Simulation summary

CmPt<sub>2</sub> (Fd-3m) was studied in PBEsol+SOC, where its magnetization M equals 2.20 μB/atom.

NaFeSb<sub>2</sub>O<sub>6</sub> (R3) was studied in r2SCAN+rVV10 (remark: not the ground state), where its magnetization M equals 0.50 μB/atom.